DFT results

| Compound | Symmetry | Method | Remark | Surface energy [J/m2] |
|---|---|---|---|---|
| Cs2Hf3Ge3WO16(001) | Cm | r2SCAN | may be polar | 0.67 |